Computed values

According to PBEsol on HSE06 geometries, the Nb–F complex (Nb_Zr–F_i) in monoclinic ZrO2 (P2_1/c) (charge -1, spin 1/2, about C1 symmetry, nucleus: Zr with 7 O at 2.05 to 2.30 Å, 3.38 Å from the atom with the most spin) (remark: hardly checked against measurements for such a metal; the isotropic part lacks core polarization) has a ⁹¹Zr anisotropic hyperfine coupling constant b (A∥ = a + 2b) of 0.48 MHz.
According to PBEsol on HSE06 geometries, the La–H complex (La_Zr–H_i) in ordered Hf0.5Zr0.5O2 (Pc) (polar orthorhombic phase, Hf and Zr in alternate (001) planes, charge -1, spin 1/2, about C1 symmetry, nucleus: Zr with 7 O at 2.12 to 2.38 Å and 1 H at 2.43 Å, with the most spin) (remark: hardly checked against measurements for such a metal; this charge is never the stable one; the orbital term is left out, and may be large; the isotropic part lacks core polarization) has a ⁹¹Zr anisotropic hyperfine coupling constant b (A∥ = a + 2b) of -10.4 MHz.